Simulation summary

According to DFT (PBE), the (211) surface of AcTe in Pm-3m has an E_vac − E_F of 2.64 eV.